With hybrid DFT (HSE06), we obtain for Si-vacancy-assisted migration of Si-site Sb in 4H-carborundum (path: the lowest for long-range travel within one plane, charge +1) (remark: a rival form or path lies close; the supercell may bias an open shell's anisotropy; not checked against measurements) a strain derivative of the migration barrier for biaxial strain in the (001) plane (tensile positive) of -344 meV/%, a min. dE_m/dε over orientations (uniaxial stress ∥ [100], tensile ε > 0) of -200 meV/% and a highest change in migration barrier per unit tensile strain over all orientations, uniaxial stress along [100] of -28 meV/%.
Calculations on Mn_i migration in hafnium(IV) oxide [Pca2_1] (path: the lowest for long-range travel along one line, charge +3) with DFT (r2SCAN) (remark: depends on the cell's size; the supercell may bias an open shell's anisotropy; not checked against measurements) yield a strain derivative of the migration barrier for biaxial strain in the (001) plane (tensile positive) of -107 meV/% and a slope of the hopping barrier versus tensile strain for uniaxial loading along [100] of -89 meV/%.